Q: What does PBE+SOC give for a freestanding sheet of WMo3SSe7 (remark: doubtful)?
A: The EA is 4.02 eV.

Task: estimate the HSE06 result for a sheet of WSSe (remark: doubtful).
Answer: EA 3.09 eV

Task: estimate the HSE06 result for a freestanding sheet of Bi2Te2S.
Answer: EA 4.45 eV

Task: estimate the PW91 result for a freestanding sheet of GaTe (uniaxial strain εyy = +3%, y in-plane and ⊥ shortest lattice vector).
Answer: EA 4.07 eV

Task: estimate the r²SCAN result for a sheet of PbO.
Answer: EA 1.83 eV

Q: What does PBEsol give for a freestanding sheet of HfSSe?
A: The EA is 5.06 eV.

Task: estimate the HSE06 result for a freestanding sheet of Si4N4Cl3Br (remark: doubtful).
Answer: EA 3.11 eV

Task: estimate the MS2 result for a freestanding sheet of Sb2Se3.
Answer: EA 4.44 eV